First-principles data

GGA-PBEsol run on orthorhombic LuGe3 (No. 63), using the TiGe3 cell parameters finished: density of states within about 0.2 eV of the Fermi energy = 0.287 states/eV per atom, Voigt–Reuss–Hill shear modulus = 78.59 GPa, Young's modulus (Voigt–Reuss–Hill average) = 201.5 GPa, Poisson's ratio (Hill) = 0.282, polycrystalline longitudinal sound velocity = 5.106 km/s, transverse sound velocity vt of the polycrystalline aggregate = 2.812 km/s
r²SCAN run on infinite-layer SrCuO2 (P4/mmm), -1.2% biaxial strain in the (100) plane finished: density of states within about 0.2 eV of the Fermi energy = 0.174 states/eV per atom, mean carrier speed at the Fermi energy = 6.902 10⁵ m/s, strain energy per atom = 2.665 meV atom⁻¹, average in-plane normal stress (+ tensile, − compressive) = -2.760 GPa
GGA-PBEsol run on rhombohedral Ga4BN4As (No. 160), pressurized to 1 GPa finished: density of states within about 0.2 eV of the Fermi energy = 0.120 states/eV per atom
HSE run on monoclinic EuNi2In2 (No. 12) finished: density of states within about 0.2 eV of the Fermi energy = 0.426 states/eV per atom, spin polarisation near the Fermi level = 5.14 %, Voigt–Reuss–Hill shear modulus = 25.52 GPa, Young's modulus (Voigt–Reuss–Hill average) = 67.32 GPa, maximum atom-resolved spin moment = 6.927 μB, Poisson's ratio (Hill) = 0.319
GGA-PBEsol run on orthorhombic TaRh2 (No. 65) finished: density of states within about 0.2 eV of the Fermi energy = 0.497 states/eV per atom
LAK run on PtPd3Ge2 (P-6m2) finished: density of states within about 0.2 eV of the Fermi energy = 0.413 states/eV per atom
GGA-PBEsol run on trigonal In6Ag2Ga (No. 164), using the Mg6Ag2Ga cell parameters finished: density of states within about 0.2 eV of the Fermi energy = 0.338 states/eV per atom
r²SCAN run on cubic Nb (No. 229) finished: density of states within about 0.2 eV of the Fermi energy = 1.472 states/eV per atom, mean carrier speed at the Fermi energy = 5.780 10⁵ m/s, Young's modulus (Voigt–Reuss–Hill average) = 78.45 GPa, single-crystal elastic constant C11 = 254.7 GPa, single-crystal elastic constant C12 = 137.8 GPa [experimental value: Young's modulus = 105 GPa (293 K, isotropic aggregate), C11 = 246.5 GPa (bcc, single crystal, 300 K, adiabatic), C12 = 135 GPa (bcc)]
r²SCAN run on hexagonal Pd3Ga (No. 194), using the Pd3Al cell parameters finished: density of states within about 0.2 eV of the Fermi energy = 0.781 states/eV per atom
GGA-PBEsol run on In2Se (P-3m1) finished: density of states within about 0.2 eV of the Fermi energy = 0.308 states/eV per atom, mean carrier speed at the Fermi energy = 9.036 10⁵ m/s, ΔE relative to Pnnm = -63.01 meV atom⁻¹
rMS-RPBEl run on rhombohedral MgTi3Ir4 (No. 166) finished: density of states within about 0.2 eV of the Fermi energy = 1.173 states/eV per atom
rev-vdW-DF2 run on monoclinic TaTiSe4 (No. 10) finished: density of states within about 0.2 eV of the Fermi energy = 0.478 states/eV per atom
HSE run on tetragonal Au6NiBi (No. 123), using the Pd6NiBi cell parameters finished: density of states within about 0.2 eV of the Fermi energy = 0.252 states/eV per atom, Voigt–Reuss–Hill shear modulus = 37.83 GPa, Young's modulus (Voigt–Reuss–Hill average) = 108.2 GPa, single-crystal elastic constant C11 = 287.7 GPa, single-crystal elastic constant C12 = 245.9 GPa, single-crystal elastic constant C13 = 244.7 GPa
vdW-DF2 run on ZrTa3Pt2Ge4 (Cm), +1% uniaxial strain along [001] finished: density of states within about 0.2 eV of the Fermi energy = 0.377 states/eV per atom
GGA-PBEsol run on monoclinic La3Ru2Si3 (No. 12), using the La3Ru2Ge3 cell parameters finished: density of states within about 0.2 eV of the Fermi energy = 0.520 states/eV per atom
GGA-PBEsol run on orthorhombic MgZrPt4Ga2 (No. 38) finished: density of states within about 0.2 eV of the Fermi energy = 0.342 states/eV per atom
r²SCAN run on hexagonal TiWAlC (No. 187) finished: density of states within about 0.2 eV of the Fermi energy = 0.549 states/eV per atom
r²SCAN run on VAu (P21/m) (remark: doubtful) finished: density of states within about 0.2 eV of the Fermi energy = 0.694 states/eV per atom, mean carrier speed at the Fermi energy = 3.494 10⁵ m/s
LDA run on HfZr2PtAu2Al3 (Amm2), -4.5% biaxial strain in the (001) plane, other dimensions held finished: density of states within about 0.2 eV of the Fermi energy = 0.358 states/eV per atom
SOGGA run on PrCuO3 (R-3c) finished: density of states within about 0.2 eV of the Fermi energy = 1.601 states/eV per atom, spin polarisation near the Fermi level = 75.33 %, maximum atom-resolved spin moment = 1.499 μB
GGA-PBEsol run on tetragonal Ni8Ga (No. 139) finished: density of states within about 0.2 eV of the Fermi energy = 1.390 states/eV per atom, spin polarisation near the Fermi level = -58.62 %, Voigt–Reuss–Hill shear modulus = 95.10 GPa, Young's modulus (Voigt–Reuss–Hill average) = 249.4 GPa, single-crystal elastic constant C11 = 377.5 GPa, single-crystal elastic constant C12 = 102.3 GPa
r²SCAN run on tetragonal Mn4FePtNi4 (No. 99), biaxial ε∥ = +1.6%, (001) plane finished: density of states within about 0.2 eV of the Fermi energy = 0.587 states/eV per atom, spin polarisation near the Fermi level = -53.68 %, maximum atom-resolved spin moment = 3.743 μB
r²SCAN run on orthorhombic Mn4PdNi (No. 38) finished: density of states within about 0.2 eV of the Fermi energy = 1.134 states/eV per atom
r²SCAN run on rhombohedral CaRhCl6 (No. 148) finished: density of states within about 0.2 eV of the Fermi energy = 0.805 states/eV per atom
LDA run on tetragonal Ir8Ni (No. 139), ε_[100] = -0.75%, uniaxial finished: density of states within about 0.2 eV of the Fermi energy = 1.079 states/eV per atom
LAK run on orthorhombic W3Nb (No. 63) (remark: doubtful) finished: density of states within about 0.2 eV of the Fermi energy = 0.303 states/eV per atom
GGA-PBEsol run on trigonal Mn2Rh3Ge (No. 164), pressurized to 3 GPa finished: density of states within about 0.2 eV of the Fermi energy = 0.309 states/eV per atom, spin polarisation near the Fermi level = 55.61 %, maximum atom-resolved spin moment = 3.590 μB, MAE (positive for easy axis) = 0.023 meV atom⁻¹, magnetocrystalline anisotropy energy density (positive for an easy axis) = 0.280 MJ/m³, orbital magnetic moment of the most magnetic element = 0.022 μB
vdW-DF-cx run on tetragonal Pd5Cu2Sb (No. 139) finished: density of states within about 0.2 eV of the Fermi energy = 0.448 states/eV per atom
r²SCAN run on rhombohedral NiCo4Ge2 (No. 166), biaxial ε∥ = +1.5%, (0001) plane (remark: doubtful) finished: density of states within about 0.2 eV of the Fermi energy = 0.687 states/eV per atom, spin polarisation near the Fermi level = -24.65 %, maximum atom-resolved spin moment = 1.442 μB, strain energy per atom = 3.171 meV atom⁻¹, average in-plane normal stress (+ tensile, − compressive) = 3.293 GPa
LDA (VWN) run on tetragonal CaCrO2 (No. 123), using the CaCuO2 cell parameters finished: density of states within about 0.2 eV of the Fermi energy = 0.804 states/eV per atom, mean carrier speed at the Fermi energy = 2.347 10⁵ m/s, spin polarisation near the Fermi level = 48.88 %, maximum atom-resolved spin moment = 1.773 μB
TM run on tetragonal Hg3Sn2Se5 (No. 139) finished: density of states within about 0.2 eV of the Fermi energy = 0.278 states/eV per atom
optPBE-vdW run on orthorhombic Cu2ZnSiO2Se2 (No. 42), pressurized to 8 GPa finished: density of states within about 0.2 eV of the Fermi energy = 0.169 states/eV per atom